Formula & Symmetry & System & Theory & Remark & Result \\
\hline
GeBi$_{2}$S$_{4}$ & R-3m, #166 & - & r2SCAN+rVV10 & - & conduction-band effective mass 0.24 m₀ \\
CdBaOS & P6$_{3}$mc, #186 & (11-20) surface plane, 4.2 Å slab & SevenNet-0 (machine-learned potential) & - & surface energy 0.39 J m⁻² \\
Ni$_{3}$Mn$_{2}$Si & P6$_{3}$/mmc, #194 & In$_{Si}$, sublattice concentration 1/6 & DFT-PBEsol & - & DOS near E$_{F}$ (about ±0.4 eV) 0.702 states/eV per atom; spin polarisation near the Fermi level -23.30 %; net spin magnetisation per cell 47.84 μ_B; largest on-site spin moment 3.513 μ_B \\
ZrCu$_{2}$S$_{3}$ & P2$_{1}$/m, #11 & nanosheet, 3 monolayers & HISS & - & calculated electronic band gap 1.87 eV \\
TaTiCoRu5 & Pm & - & DFT (r2SCAN) & - & mean separation ⟨d⟩ between cobalt and its 12 closest neighbors 2.682 Å; mean separation ⟨d⟩ between ruthenium and its 12 closest neighbors 2.702 Å \\
ordered SnS$_{1.25}$Te$_{0.75}$ & Pm, #6 & - & rVV10 & - & DOS near E$_{F}$ (about ±0.4 eV) 0.285 states/eV per atom \\
Ir$_{2}$Fe & C2/m, #12 & - & hybrid DFT (HSE06) & not the ground state; doubtful: it includes the strain energy of another functional's geometry & E$_{form}$ -0.13 eV/atom \\
ordered W$_{0.5}$Mo$_{0.5}$Ge & P-6m2, #187 & (11-20) surface plane, 9.5 Å slab & PET-OMAD-S (machine-learned potential) & - & surface energy 2.39 J m⁻² \\